Computed values

Within r²SCAN, Cu-site P at the energy barrier top for 1/2[1-10] shear on (110) in Cu in Fm-3m, #225 is found to have a net atomic charge of P from Bader analysis, site nearest the fault plane of -0.55 e, a shortest interatomic distance from P at the site adjacent to the fault plane (closest site) of 2.285 angstrom, a Q$_{Bader}$(P), far from the fault of -0.57 e, a d$_{NN}$(P) far from the fault of 2.529 angstrom and a defect relaxation volume away from the fault, in the bulk-like region of 1.2 Å³.